Q: What does r2SCAN+rVV10 give for substitutional aluminum on the germanium site in α-germanium selenide (space group #62)?
A: The closest aluminum–selenium distance, charge state +1 is 2.36 Å, the displacement of Al from the lattice site in charge state +1 is 0.60 Å, the closest aluminum–selenium distance, charge state 0 is 2.44 Å, the displacement of Al from the lattice site in charge state 0 is 0.18 Å, the closest aluminum–selenium distance, charge state -1 is 2.49 Å and the displacement of Al from the lattice site in charge state -1 is 0.20 Å.